Simulation summary

Tl2PdI2Cl4 (space group C2/m) / r2SCAN+rVV10 / mean Bader basin volume (Tl) 32.4 Å³ / mean Bader basin volume (Pd) 15.2 Å³ / mean Bader basin volume (I) 39.0 Å³ / mean Bader basin volume (Cl) 27.0 Å³
trigonal MoTiAs₂ (space group No. 164) / DFT-r2SCAN / plasma frequency 3.05 eV / rms Fermi velocity 3.60 ×10⁵ m/s / resistivity times mean free path 20.0 ×10⁻¹⁶ Ω m² / lowest plasma frequency 2.84 eV / highest plasma frequency 3.16 eV / resistivity times mean free path along best axis 18.8 ×10⁻¹⁶ Ω m²
NaYNiWO6 (space group P21) / r2SCAN+U / electrons per atom (filled shells, Y 4d) 1.1 / band centre from the valence band top (filled shells, Y 4d) -2.97 eV / electrons per atom (filled shells, Ni 3d) 8.2 / band centre from the valence band top (filled shells, Ni 3d) -2.40 eV / electrons per atom (filled shells, W 5d) 3.0 / band centre from the valence band top (filled shells, W 5d) -4.48 eV
orthorhombic TiMnSb₂O₈ (space group No. 65) / r2SCAN+U / formation energy -2.1 eV/atom
tetragonal ordered Rb₂Te₀.₈Se₀.₂ (space group No. 87) / r2SCAN+rVV10 / electrons per atom (filled shells, Rb 4p) 6.0 / band centre from the valence band top (filled shells, Rb 4p) -10.85 eV / electrons per atom (filled shells, Te 5s) 1.8 / band centre from the valence band top (filled shells, Te 5s) -8.59 eV / electrons per atom (filled shells, Te 5p) 5.4 / band centre from the valence band top (filled shells, Te 5p) -0.24 eV
FeAlO3 (space group R-3) / r2SCAN+U / formation energy -2.5 eV/atom
CaLaPdZn (space group Amm2) / DFT-r2SCAN / resistivity times mean free path along worst axis 19.5 ×10⁻¹⁶ Ω m²
tetragonal Al₂Ni₉Ta (space group No. 123) / DFT-r2SCAN / resistivity times mean free path along worst axis 39.9 ×10⁻¹⁶ Ω m² / spin polarisation of current 9 %
monoclinic SnAgTeO₆ (space group No. 15) / DFT-r2SCAN / shear modulus 42.2 GPa / Young's modulus 111 GPa / Poisson ratio 0.31 / density 6.41 g/cm³ / hydrostatic bulk modulus 82.4 GPa / universal anisotropy index 1.4
tetragonal CuPd₃Sc₄ (space group No. 123) / DFT-r2SCAN / width of hyperbolic range 0.00 eV / mean interband ε2 from 800 to 2500 nm 22
monoclinic Ga₂Sr₃Ge₄ (space group No. 12) / DFT-r2SCAN / plasma frequency 1.10 eV / rms Fermi velocity 4.04 ×10⁵ m/s / resistivity times mean free path 181 ×10⁻¹⁶ Ω m² / lowest plasma frequency 0.68 eV / highest plasma frequency 1.43 eV / resistivity times mean free path along best axis 119 ×10⁻¹⁶ Ω m²
tetragonal Ga₂PtPdSr (space group No. 129) / DFT-r2SCAN / states at the Fermi level per eV per atom of its element (Sr 4d) 0.49 / states at the Fermi level per eV per atom of its element (Pd 4d) 0.24 / states at the Fermi level per eV per atom of its element (Pt 5d) 0.49 / states at the Fermi level per eV per atom of its element (Ga 4s) 0.070 / states at the Fermi level per eV per atom of its element (Ga 4p) 0.57